Within r²SCAN, cubic Sr3Hg3Sb4 [I-43d] is found to have a magnetic moment of 0.0 μ_B/atom. Within r²SCAN, TiCo6Be2Ga3 [Immm] is found to have a magnetic moment of 0.0 μ_B/atom. CoNiSi4 [P4/mmm] was studied in r²SCAN, where its magnetic moment equals 0.0 μ_B/atom. Ni3Hf7S14 [P-3] was studied in PBEsol (remark: the magnetic order is undecided), where its magnetic moment equals 0.0 μ_B/atom. Within r²SCAN+U+rVV10, orthorhombic dicalcium cuprate [Immm] is found to have a magnetic moment of 0.0 μ_B/atom. orthorhombic Mn6Al5Si6 [Pmm2] was studied in r²SCAN+rVV10, where its magnetic moment equals 0.2 μ_B/atom. Within r²SCAN+D4, rhombohedral Zr2AsTe2 [R-3m] is found to have a magnetic moment of 0.0 μ_B/atom. Within r²SCAN, La3ThSi8 [P-4m2] is found to have a magnetic moment of 0.0 μ_B/atom. orthorhombic Hf2ZrN [Cmmm] was studied in r²SCAN, where its magnetic moment equals 0.0 μ_B/atom. Within r²SCAN, hexagonal Ti2Nb3W5Si8N22 [P-6m2] is found to have a magnetic moment of 0.0 μ_B/atom. trigonal aluminum arsenate [P3221] was studied in r²SCAN, where its magnetic moment equals 0.0 μ_B/atom. Within r²SCAN, Pb2Re2O9 [C2/c] is found to have a magnetic moment of 0.0 μ_B/atom. Within r²SCAN, cubic Pd3USe4 [Pm-3n] is found to have a magnetic moment of 0.3 μ_B/atom. Within r²SCAN, trigonal TiAg7Cd3Al3B4 [P3m1] is found to have a magnetic moment of 0.0 μ_B/atom. Within rev-vdW-DF2, AuGe2 [Pbca] is found to have a magnetic moment of 0.0 μ_B/atom. Within r²SCAN, rhombohedral ScSiS3 [R-3] is found to have a magnetic moment of 0.0 μ_B/atom. Within r²SCAN, C40 chromium disilicide is found to have a magnetic moment of 0.0 μ_B/atom. Within r²SCAN+rVV10, CuPt-ordered In2AsP [R3m] is found to have a magnetic moment of 0.0 μ_B/atom. Within r²SCAN, hexagonal PtZr4N3 [P63/mmc] is found to have a magnetic moment of 0.0 μ_B/atom. monoclinic LaCu2O4 [C2/c] was studied in r²SCAN+U (remark: the magnetic order is undecided), where its magnetic moment equals 0.1 μ_B/atom. Within r²SCAN+rVV10, monoclinic Ni2RhIr2 [C2/m] is found to have a magnetic moment of 0.0 μ_B/atom. Within r²SCAN, hexagonal CuCoO2 [P63/mmc] is found to have a magnetic moment of 0.0 μ_B/atom. orthorhombic ThPo2Te3 [Cmcm] was studied in r²SCAN+D4, where its magnetic moment equals 0.0 μ_B/atom. monoclinic ordered Mg0.5Hg0.25Zn0.25Sb [P21] was studied in r²SCAN, where its magnetic moment equals 0.0 μ_B/atom.